Crystal	Symmetry	Case	Method	P vibrational energy ħω (lowest of three modes, frozen host lattice) [meV]	Second-lowest of the three local vibrational mode energies of P (host atoms fixed) [meV]	Highest of the three localised-mode energies of phosphorus (frozen host) [meV]
IrSi	Pnma	P trapped at a vacancy of Si, P next to 6 Ir and 2 Si	r²SCAN	37	43	46